monoclinic HfO2 (P21/c), F on O's site next to interstitial F, charge +1, spin 1/2, on the O site with 3 Hf at a mean 2.08 Å, about C1 symmetry, nucleus: F with 3 Hf at 2.15 to 2.43 Å and 1 F at 2.29 Å, part of the defect, 3.69 Å from the atom with the most spin by HSE (remark: a lower, rearranged state exists; in a test radical the isotropic part was over 25% off the all-electron value) => ¹⁹F isotropic hyperfine interaction A_iso -1.11 MHz, b(¹⁹F) in A∥ = a + 2b 1.61 MHz
low quartz (SiO2), F substitutional on O neighboring a P substitutional on Si, charge +1, spin 1/2, about C1 symmetry, nucleus: F with 1 Si at 1.59 Å, part of the defect, 2.87 Å from the atom with the most spin by PBEsol on HSE06 geometries (remark: this charge is never the stable one; in a test radical the isotropic part was over 25% off the all-electron value) => ¹⁹F isotropic hyperfine interaction A_iso 21.0 MHz, b(¹⁹F) in A∥ = a + 2b 3.09 MHz
c-In2O3, Ge substitutional on In neighboring the F interstitial, charge +1, spin 1/2, on the In site with 6 O at a mean 2.18 Å, about C1 symmetry, nucleus: F with 2 In at 2.10 to 2.14 Å and 1 O at 2.34 Å, part of the defect, 2.34 Å from the atom with the most spin by HSE (remark: a lower, rearranged state exists; in a test radical the isotropic part was over 25% off the all-electron value) => ¹⁹F isotropic hyperfine interaction A_iso 83.0 MHz, b(¹⁹F) in A∥ = a + 2b 99.4 MHz
α-Al2O3 (R-3c), F substitutional on O, charge 0, spin 1/2, about C2 symmetry, nucleus: F with 2 Al at 1.78 Å, part of the defect, 2.5 Å from the atom with the most spin by HSE (remark: this charge is never the stable one; in a test radical the isotropic part was over 25% off the all-electron value) => ¹⁹F isotropic hyperfine interaction A_iso 2107 MHz, b(¹⁹F) in A∥ = a + 2b 128 MHz
Si2N2O (Cmc21), F on O's site next to a vacancy of Si, charge -1, spin 1, about C1 symmetry, nucleus: F with 1 Si at 1.58 Å, part of the defect, 3.01 Å from the atom with the most spin by DD-PBE0 on HSE06 geometries => ¹⁹F isotropic hyperfine interaction A_iso -5.09 MHz, b(¹⁹F) in A∥ = a + 2b 2.21 MHz, Voronoi spin population of the atom 0.001 electrons
monoclinic ZrO2 (P21/c), F substitutional on O neighboring an O-site vacancy, charge 0, spin 1/2, on the O site with 4 Zr at a mean 2.21 Å and the O site with 3 Zr at a mean 2.09 Å, about C1 symmetry, nucleus: F with 3 Zr at 2.14 to 2.27 Å, part of the defect, 2.23 Å from the atom with the most spin by PBEsol on HSE06 geometries (remark: in a test radical the isotropic part was over 25% off the all-electron value) => ¹⁹F isotropic hyperfine interaction A_iso 5.87 MHz, b(¹⁹F) in A∥ = a + 2b 16.0 MHz
4H-SiC (P63mc), F substitutional on C neighboring a N substitutional on C, 4H polytype, charge +1, spin 1/2, on the hexagonal site of C and the quasi-cubic site of C, about C1 symmetry, nucleus: F with 1 Si at 1.61 Å, part of the defect, 2.24 Å from the atom with the most spin by r2SCAN on HSE06 geometries (remark: this charge is never the stable one; in a test radical the isotropic part was over 25% off the all-electron value) => ¹⁹F isotropic hyperfine interaction A_iso 270 MHz, b(¹⁹F) in A∥ = a + 2b 45.4 MHz